Computed values

| Compound | Space group | Case | Theory | Remark | Result |
|---|---|---|---|---|---|
| AuNi2InSb | P3m1 | - | DFT (PBEsol) | - | density of states within about 0.2 eV of the Fermi energy 0.407 states/eV per atom; VRH shear modulus G 45.03 GPa; Young's modulus E in the Hill approximation 121.2 GPa; elastic modulus C11 194.8 GPa; elastic modulus C12 121.0 GPa; elastic modulus C13 86.80 GPa |
| Mn2Co4AlGe | P4/mmm | - | DFT (r2SCAN) | - | density of states within about 0.2 eV of the Fermi energy 0.437 states/eV per atom; degree of spin polarisation around E_F 61.00 %; maximum atom-resolved spin moment 3.102 μ_B |
| Nb2Ge | I4/mcm | - | DFT (r2SCAN) | - | density of states within about 0.2 eV of the Fermi energy 0.651 states/eV per atom |
| Pt6PbAl | P4/mmm | - | DFT (r2SCAN) | - | density of states within about 0.2 eV of the Fermi energy 0.508 states/eV per atom; VRH shear modulus G 64.30 GPa; Young's modulus E in the Hill approximation 175.1 GPa; elastic modulus C11 281.6 GPa; elastic modulus C12 189.5 GPa; elastic modulus C13 168.0 GPa |
| Au2AgIn2Sn | R3m | - | DFT-LDA | - | density of states within about 0.2 eV of the Fermi energy 0.363 states/eV per atom |
| VRu7 | Fm-3m | in the unit cell of VNi7 | HISS | doubtful | density of states within about 0.2 eV of the Fermi energy 0.565 states/eV per atom |
| UNi4In | F-43m | ε_[110] = +0.5%, uniaxial | DFT (PBEsol) | - | density of states within about 0.2 eV of the Fermi energy 1.520 states/eV per atom; degree of spin polarisation around E_F 27.05 %; maximum atom-resolved spin moment 0.265 μ_B; energy difference ΔE with respect to the unstrained lattice 0.220 meV per atom; uniaxial stress σ (positive in tension) 0.864 GPa |
| TiPdGe | P-62m | ε_[0001] = +2.4%, uniaxial | DFT (r2SCAN) | - | density of states within about 0.2 eV of the Fermi energy 0.540 states/eV per atom; energy difference ΔE with respect to the unstrained lattice 3.492 meV per atom; uniaxial stress σ (positive in tension) 2.733 GPa |